Computed values

With LDA, we obtain for the (010) surface plane of Y2Ni2Sn [#71] (8.3 Å thick film) a density of states N(E) averaged over approximately E_F ± 0.2 eV of 0.843 states/eV per atom.
With HSE06, we obtain for the (110) surface plane of TaAs2 [#139] (9.6 Å thick film) a density of states N(E) averaged over approximately E_F ± 0.2 eV of 0.260 states/eV per atom.